With MACE-MPA-0+D3(BJ) (machine-learned potential), we obtain for SiGeO4 (Cm) (remark: doubtful) an enthalpy of mixing ΔH_mix from the I-4 end members SiO2 and GeO2 of 10.56 meV atom⁻¹.